| compound | system | method | remark | result |
|---|---|---|---|---|
| amorphous InGaZnO_x (In/Ga/Zn molar ratio 1/2/1) | Ga atom (bonded to 4 O; to 5 O without the defect; 2.49 Å from the defect) at an O vacancy (charge 0; the missing O was bonded to 2 In, 1 Ga and 1 Zn; nearest metals Zn at 1.7 Å, In at 2.1 Å, In at 2.1 Å, Ga at 2.5 Å and In at 3.3 Å) | r2SCAN | such values missed their lab check; a learned potential made the glass | C_Q(⁷¹Ga) 12.0 MHz; electric-field-gradient (EFG) asymmetry η 0.46 |
| amorphous In-Ga-O with In:Ga = 2:1 | Ga atom (bonded to 5 O at 1.85 to 2.26 Å), defect-free quenched configuration #5 | r2SCAN | such values missed their lab check; a learned potential made the glass | C_Q(⁷¹Ga) 14.8 MHz; electric-field-gradient (EFG) asymmetry η 0.45 |
| amorphous In-Ga-O with In:Ga = 1:2 | Ga atom (bonded to 4 O; 3.36 Å from the defect) at an O vacancy (charge 0; the missing O was bonded to 1 In and 2 Ga; nearest metals Ga at 1.7 Å, In at 1.8 Å, Ga at 2.4 Å, Ga at 3.4 Å and Ga at 3.4 Å) | r2SCAN | such values missed their lab check; a learned potential made the glass; it may ionize in a larger cell | C_Q(⁷¹Ga) 32.0 MHz; electric-field-gradient (EFG) asymmetry η 0.04 |
| amorphous form of Ga2O3 | Ga atom (bonded to 5 O; 3.61 Å from the defect) at an O vacancy holding one H (charge +1; as H on metal; the missing O was bonded to 3 Ga; nearest metals Ga at 1.8 Å, Ga at 2.2 Å, Ga at 2.3 Å, Ga at 3.1 Å and Ga at 3.6 Å) | LAK on r²SCAN geometries | such values missed their lab check; a learned potential made the glass; the sign means little, as η is near 1 | C_Q(⁷¹Ga) -6.0 MHz |
| amorphous Ga-Zn-O with Ga:Zn = 5:1 | Ga atom (bonded to 4 O at 1.81 to 1.85 Å) (the 2nd highest in coupling of 3 such), defect-free quenched configuration #6 | HSE06 on r²SCAN geometries | such values missed their lab check; a learned potential made the glass | C_Q(⁷¹Ga) -7.7 MHz |
| amorphous Ga-Zn-O with Ga:Zn = 1:1 | Ga atom (with a share of the trapped electrons; neighbours O at 1.81, 1.86 and 1.88 Å; nearest metal Zn at 2.60 Å; 1.24 Å from the defect) at an O vacancy (charge 0; the missing O was bonded to 2 Ga and 1 Zn; nearest metals Ga at 1.2 Å, Ga at 1.6 Å, Zn at 2.1 Å, Zn at 2.8 Å and Ga at 3.2 Å) | HSE06 on r²SCAN geometries | such values missed their lab check; a learned potential made the glass; the sign means little, as η is near 1 | C_Q(⁷¹Ga) -12.4 MHz; electric-field-gradient (EFG) asymmetry η 0.92 |
| amorphous In-Ga-O with In:Ga = 1:5 | Ga atom (neighbours O at 1.81, 1.87 and 1.88 Å; H at 1.62 Å; nearest metal Ga at 3.09 Å; 1.62 Å from the defect) at an O vacancy holding two H (charge +2; as one H on metal and a hydroxyl; the missing O was bonded to 1 In and 2 Ga; nearest metals Ga at 1.8 Å, Ga at 1.9 Å, In at 2.5 Å, Ga at 3.2 Å and Ga at 3.6 Å) | HSE06 on r²SCAN geometries | such values missed their lab check; a learned potential made the glass | C_Q(⁷¹Ga) 14.7 MHz; electric-field-gradient (EFG) asymmetry η 0.89 |
| amorphous InGaZnO_x (In/Ga/Zn molar ratio 2/3/1) | Ga atom (bonded to 5 O; 3.83 Å from the defect) at an O vacancy holding one H (charge +1; as H on metal; the missing O was bonded to 2 In and 2 Ga; nearest metals In at 2.1 Å, Ga at 2.2 Å, Ga at 2.4 Å, In at 2.5 Å and Zn at 2.9 Å) | HSE06 on r²SCAN geometries | such values missed their lab check; a learned potential made the glass | C_Q(⁷¹Ga) 20.7 MHz |
| amorphous InGaZnO_x (In/Ga/Zn molar ratio 3/2/1) | Ga atom (bonded to 5 O; to 4 O without the defect; 2.76 Å from the defect) at interstitial H (charge -1; as H on metal; nearest metals In at 1.8 Å, Ga at 2.0 Å, Zn at 2.0 Å, Ga at 2.8 Å and Ga at 3.1 Å) | r2SCAN | such values missed their lab check; a learned potential made the glass; usually not the lowest form at this charge; the sign means little, as η is near 1 | C_Q(⁷¹Ga) -23.5 MHz; electric-field-gradient (EFG) asymmetry η 0.94 |
| amorphous InGaZnO_x (In/Ga/Zn molar ratio 1/4/1) | Ga atom (bonded to 4 O; 3.95 Å from the defect) at interstitial H (charge +1; as a hydroxyl; nearest metals Ga at 2.4 Å, Ga at 2.4 Å, Ga at 2.8 Å, Zn at 3.0 Å and Ga at 3.1 Å) | LAK on r²SCAN geometries | such values missed their lab check; a learned potential made the glass | C_Q(⁷¹Ga) -18.1 MHz |
| amorphous In-Ga-O with In:Ga = 1:1 | Ga atom (bonded to 5 O; 3.35 Å from the defect) at interstitial H (charge -1; as a hydroxyl; nearest metals In at 2.5 Å, In at 2.5 Å, In at 2.6 Å, In at 2.8 Å and Ga at 3.0 Å) | HSE06 on r²SCAN geometries | such values missed their lab check; a learned potential made the glass; metals trap two of the electrons, and in HSE06 such forms are almost never as stable as charge +1; includes a lasting rearrangement of the glass | C_Q(⁷¹Ga) -32.4 MHz |
| amorphous InGaZnO4 (cooled at 3 K/ps) | Ga atom (with a share of the trapped electrons; neighbours O at 1.87, 1.90 and 1.91 Å; nearest metal Ga at 2.54 Å; 1.59 Å from the defect) at an O vacancy with one H 2.2 Å away (charge -1; as H on metal; the missing O was bonded to 2 Ga and 1 Zn; the metals nearest to the vacant site are Ga at 1.6 Å, Ga at 1.6 Å, Zn at 2.1 Å, Ga at 3.2 Å and Zn at 3.4 Å) | LAK on r²SCAN geometries | such values missed their lab check; a learned potential made the glass; metals trap two of the electrons, and in HSE06 such forms are almost never as stable as charge +1 | C_Q(⁷¹Ga) -14.9 MHz; electric-field-gradient (EFG) asymmetry η 0.79 |
| amorphous Ga-Zn-O with Ga:Zn = 2:1 | Ga atom (bonded to 4 O; 3.57 Å from the defect) at an O vacancy (charge 0; the missing O was bonded to 3 Ga; nearest metals Ga at 1.6 Å, Ga at 1.7 Å, Zn at 3.4 Å, Zn at 3.4 Å and Ga at 3.5 Å) | HSE06 on r²SCAN geometries | such values missed their lab check; a learned potential made the glass; includes a lasting rearrangement of the glass | C_Q(⁷¹Ga) -24.9 MHz |
| amorphous InGaZnO_x (In/Ga/Zn molar ratio 1/3/2) | Ga atom (bonded to 5 O; 3.72 Å from the defect) at an O vacancy (charge 0; the missing O was bonded to 2 Ga and 2 Zn; nearest metals Zn at 1.5 Å, Ga at 1.5 Å, Zn at 2.3 Å, Ga at 2.3 Å and Ga at 3.5 Å) | HSE06 on r²SCAN geometries | such values missed their lab check; a learned potential made the glass | C_Q(⁷¹Ga) -17.3 MHz |